Calculated properties

DFT (r2SCAN) predicts that Ag2InSeS2 in Cc has a mean distance from the Ag site to its 4 nearest neighbours of 2.541 Å. DFT-PBEsol gives Ag$_{2}$HgSiSTe$_{3}$ in Cm, no. 8 a mean distance from the Ag site to its 4 nearest neighbours of 2.688 Å. hybrid DFT (HSE06) predicts that Ag$_{2}$CdGeS$_{3}$Te in Cm, no. 8 has a mean distance from the Ag site to its 4 nearest neighbours of 2.625 Å. DFT-PBEsol predicts that Ba2UAg2S5 in C2/m has a mean distance from the Ag site to its 4 nearest neighbours of 2.501 Å. DFT (r2SCAN) gives KAgZnO2 in C2/m a mean distance from the Ag site to its 4 nearest neighbours of 2.423 Å.